Calculated properties

tetragonal BaGe4Na2 (I-42m, #121); r²SCAN; net spin moment: 0.00 μB per atom
rhombohedral Li6NaNbO6 (R-3m, #166); r²SCAN; net spin moment: 0.00 μB per atom
AsSeI (P3m1); diffusion Monte Carlo on cohesion (with LDA's fixed nodes); DMC atomization energy per atom: 2.30 eV/atom
C15 TaV2 (Fd-3m), (100) surface; r²SCAN; surface energy γ: 3.02 J m-2
cubic BiF6Hg (Fm-3m, #225); r²SCAN; theoretical density: 5.16 g/cm^3; E_coh: 2.95 eV/atom; electronic DOS g(EF): 0.15 per eV per atom
HoCr2B6 (Immm); GGA-PBE; bulk modulus B0: 237 GPa
alpha-gallium arsenate; HSE; calculated E_gap: 5.42 eV
orthorhombic Au6Ga3Rh2 (Immm, #71), without spin polarization; r²SCAN; theoretical density: 14.79 g/cm^3; E_coh: 3.92 eV/atom; electronic DOS g(EF): 0.262 per eV per atom
tetragonal Ge2HoNbRu4 (I4_1/amd, #141); GGA-PBE; formation energy per atom: -0.42 eV/atom
rhombohedral Br2Te2W3 (R3, #146); HSE; calculated minimum vertical gap between the valence and conduction bands: 2.06 eV
tetragonal H8Mg3Y7 (P4/mmm, #123); r²SCAN; formation energy per atom: -0.57 eV/atom
monoclinic Cl6MoW (C2/c, #15); r2SCAN+rVV10; maximum local magnetic moment: 1.57 μB; saturation magnetic polarisation Js: 0.00 T